## tetragonal MoWFe2Pt4 (P4/mmm), 2 + 2 superlattice
r2SCAN results
density of states within about 0.4 eV of the Fermi level: 0.569 states/eV per atom
spin polarisation near the Fermi level: -22.30 %
largest spin moment on one atom: 3.299 μB
orbital moment of the most magnetic element: 0.058 μB

## rhombohedral YNiCuCd (R3m)
PBEsol results
density of states within about 0.4 eV of the Fermi level: 0.607 states/eV per atom

## orthorhombic La2Ni2Sn2SiGe (Amm2), 1 + 1 superlattice
r2SCAN results
density of states within about 0.4 eV of the Fermi level: 0.391 states/eV per atom

## orthorhombic Ti3GeN (Cmcm)
PBEsol results
density of states within about 0.4 eV of the Fermi level: 0.547 states/eV per atom
shear modulus (Hill average): 106.0 GPa
Young's modulus (Hill average): 266.1 GPa
Poisson's ratio (Hill average): 0.255
longitudinal speed of sound in a polycrystal: 7.430 km/s
transverse speed of sound in a polycrystal: 4.259 km/s